DFT (PBEsol) gives TaTiW2 (space group Fm-3m) a formation energy of -0.02 eV per atom.
SevenNet-l3i5 (machine-learned potential) predicts that Zr₄CrCN₄ (space group I4mm, No. 107) has a formation energy of -1.24 eV per atom.
DFT (r2SCAN) predicts that Zr₄V₄SiGe₃ (space group Pm, No. 6) has a formation energy of -0.73 eV per atom.
PBEsol+SOC gives Al₉Ga₃N₂ (space group P-3m1, No. 164) a formation energy of -0.08 eV per atom.
DFT (r2SCAN) predicts that La₄Al₃In (space group C2/m, No. 12) has a formation energy of -0.51 eV per atom.
PET-MAD-S 1.6 (machine-learned potential) predicts that CsLiCdSe₂ (space group Cm, No. 8) has a formation energy of -1.23 eV per atom.
MACE-MPA-0 (machine-learned potential) predicts that Sr₈AuN₄ (space group R-3m, No. 166) has a formation energy of -0.62 eV per atom.
DFT (PBEsol) gives Li₇In (space group P-1, No. 2) a formation energy of -0.14 eV per atom.